Simulation summary

r2SCAN+rVV10 predicts that triclinic C17H13N3O2S [#2] has a me*[100] of 1.8 m_e and an electron effective mass at 3° from the normal to the ac plane of 38 m_e.
DFT-r2SCAN gives rhombohedral La6OsO12 [#148] an electron effective mass in the ab plane of 29 m_e and an electron m* (∥ c) of 15 m_e.
r2SCAN+rVV10 predicts that monoclinic RhTeI [#11] has an electron eff. mass (9° off the (100) normal) of 0.24 m_e, an effective electron mass at 9° to the c direction of 0.49 m_e and an electron effective mass along b of 0.63 m_e.
r2SCAN+U+rVV10 gives triclinic Mn(N2H5)2(SO4)2 [#2] an electron m* at 17° relative to [11−1] of 0.61 m_e, an electron m* at 21° relative to [111] of 0.64 m_e and an electron m* at 5° relative to [1−10] of 1.9 m_e.
r2SCAN+U predicts that rhombohedral CrNb3(PO4)6 [#146] has an electron effective mass in the ab plane of 7.2 m_e and an electron m* (∥ c) of 7.2 m_e.
DFT-r2SCAN predicts that Ba(ClO4)2 [Fddd] has an electron m* (∥ c) of 0.62 m_e, a me*[100] of 0.67 m_e and an electron effective mass along b of 0.79 m_e.
DFT-r2SCAN gives inverse spinel MgIn2O4 [#74] an electron m* (∥ c) of 0.25 m_e, an electron effective mass along b of 0.25 m_e and a me*[100] of 0.26 m_e.
DFT-r2SCAN predicts that monoclinic Na3Al(PO4)2 [#12] has an electron m* at 8° relative to [10−1] of 0.47 m_e and an effective electron mass m*e (⊥ to that direction) of 0.51 m_e.
r2SCAN+rVV10 gives SrZnAsBr [R-3m] an electron effective mass in the ab plane of 0.10 m_e.
DFT-r2SCAN predicts that PbPdIO6 [C2] has an electron eff. mass (13° off the (100) normal) of 1.3 m_e, an electron effective mass along b of 2.2 m_e and an effective electron mass at 13° to the c direction of 7.3 m_e.
DFT-r2SCAN predicts that Zr2RuPdBi2 [I-42d] has an electron effective mass in the ab plane of 0.68 m_e and an electron m* (∥ c) of 1.2 m_e.
r2SCAN+rVV10 gives orthorhombic K3NaS2 [#72] a me*[100] of 0.33 m_e, an electron effective mass along b of 0.35 m_e and an electron m* (∥ c) of 0.36 m_e.
DFT-r2SCAN predicts that orthorhombic Ba3B2N4 [#19] has an electron m* (∥ c) of 0.99 m_e, a me*[100] of 1.1 m_e and an electron effective mass along b of 2.2 m_e.
DFT-r2SCAN predicts that orthorhombic perovskite PrInO3 has a me*[100] of 0.37 m_e, an electron m* (∥ c) of 0.43 m_e and an electron effective mass along b of 0.45 m_e.
r2SCAN+U predicts that CoFeO(BO3) warwickite [Pnma] has an electron effective mass along b of 1.9 m_e, a me*[100] of 30 m_e and an electron m* (∥ c) of 34 m_e.
r2SCAN+rVV10 gives monoclinic C7H8N2O2 [#9] an electron eff. mass (10° off the (100) normal) of 1.3 m_e and an effective electron mass at 10° to the c direction of 20 m_e.
r2SCAN+U+rVV10 gives monoclinic Mn5SnO12 [#12] an electron effective mass along b of 1.1 m_e, an electron m* at 19° relative to the a axis of 1.2 m_e and a conduction-band effective mass at 19° from the normal to the (001) plane of 2.5 m_e.
DFT-r2SCAN gives orthorhombic La2OS2 [#72] an electron effective mass along b of 0.39 m_e, an electron m* (∥ c) of 0.39 m_e and a me*[100] of 0.87 m_e.
DFT-r2SCAN gives BaGa2As2O7 [R32] an electron effective mass in the ab plane of 1.4 m_e and an electron m* (∥ c) of 7.8 m_e.
r2SCAN+rVV10 gives monoclinic Na3Cr2TiTe6 [#12] an effective electron mass at 5° to the c direction of 2.2 m_e and an effective electron mass m*e (⊥ to that direction) of 1.2 m_e.
DFT-r2SCAN gives CsB7O10(OH)2 [C2/c] an electron m* at 3° relative to the a axis of 0.51 m_e, an electron effective mass along b of 0.52 m_e and a conduction-band effective mass at 3° from the normal to the (001) plane of 0.69 m_e.
r2SCAN+rVV10 predicts that monoclinic BaAgAuGeSe4 [#5] has an electron effective mass along b of 0.42 m_e, an effective electron mass at 17° to the c direction of 0.51 m_e and an electron eff. mass (17° off the (100) normal) of 0.76 m_e.
r2SCAN+rVV10 gives triclinic C12H11ClN4O [#2] an effective electron mass at 2° to the c direction of 5.1 m_e and an electron effective mass me* (22° off the b-axis) of 29 m_e.
DFT-r2SCAN predicts that rhombohedral Na4U3ZrN8 [#166] has an electron effective mass in the ab plane of 12 m_e.